crystal  system  functional  remark  O 1s XPS binding energy shift (initial-state approximation) referenced to the mean of all O sites in the defect-free film [eV]  initial-state oxygen 1s core-electron binding energy minus that of the same atom without the defect [eV]
non-crystalline InGaZnO4  O atom (bonded to 2 In and 2 Ga; to 2 Ga and 1 Zn without the defect; 1.70 Å from the defect) at an O vacancy holding one H (charge -1; as H on metal; the missing O was bonded to 2 Ga and 1 Zn; nearest metals In at 2.0 Å, In at 2.1 Å, In at 2.4 Å, Ga at 2.8 Å and Ga at 3.5 Å)  r²SCAN  not checked against measurements; a learned potential made the glass; it may ionize in a larger cell; metals trap two of the electrons, and in HSE06 such forms are almost never as stable as charge +1; without the cell's charged background, about 0.2 eV higher per unit of positive charge; with the core hole its sign may differ  0.13  0.11